Simulation summary

Formula & Case & Method & Remark & Result \\
\hline
an isolated pair of neutral Fe and In atoms & lowest electronic state found, spin-unrestricted & scalar-relativistic r2SCAN & - & expectation value of S² (1.3 Å apart) 1.04; expectation value of S² (1.4 Å apart) 1.53; expectation value of S² (1.5 Å apart) 3.99; expectation value of S² (1.6 Å apart) 4.00; expectation value of S² (1.8 Å apart) 4.09; expectation value of S² (2 Å apart) 3.95 \\
hydroxylated monoclinic HfO$_2$(-111) with 2.3 terminal and 2.3 bridging OH/nm² & reaction O-H* + TiCl4 → O-TiCl3* + HCl (first ligand exchange), slab model with a 1.31 nm² lateral cell & RPBE//r2SCAN+rVV10 & not checked against measurements & adsorption energy before reaction (negative if bound) -0.13 eV; reaction energy (from the separated reactants to the separated products) -0.38 eV; reaction energy (from the separated reactants to the adsorbed products, before desorption) -0.34 eV; desorption energy of the gaseous product -0.04 eV \\